Calculated properties

- TiSi₃O₈ (space group #12): r²SCAN (remark: without LO-TO splitting) highest-frequency Γ mode without LO–TO splitting 912 cm⁻¹
- ZnCd₂F₆ (space group #164): r²SCAN (remark: without LO-TO splitting) highest-frequency Γ mode without LO–TO splitting 502 cm⁻¹
- Bi4Se3 (space group R-3m): GGA-PBEsol (remark: without LO-TO splitting) highest-frequency Γ mode without LO–TO splitting 160 cm⁻¹
- Sn2STe3 (space group P-3m1): r²SCAN+rVV10 (remark: without LO-TO splitting) highest-frequency Γ mode without LO–TO splitting 267 cm⁻¹
- Si₂GeSn (space group #8), -0.5% uniaxial strain along [010]: PET-OMAD-S (machine-learned potential) (remark: without LO-TO splitting) highest-frequency Γ mode without LO–TO splitting 427 cm⁻¹
- GaAlIn₂P₂Sb₂ (space group #8), -2.4% biaxial strain in the (010) plane: GGA-PBEsol (remark: without LO-TO splitting) highest-frequency Γ mode without LO–TO splitting 376 cm⁻¹
- AuSbS₂ (space group #6): HSE06+D3 (remark: without LO-TO splitting) highest-frequency Γ mode without LO–TO splitting 397 cm⁻¹
- chalcopyrite ZnSnP2 (space group I-42d), +1.6% uniaxial strain along [001]: CAM-B3LYP+SOC (remark: without LO-TO splitting) highest-frequency Γ mode without LO–TO splitting 371 cm⁻¹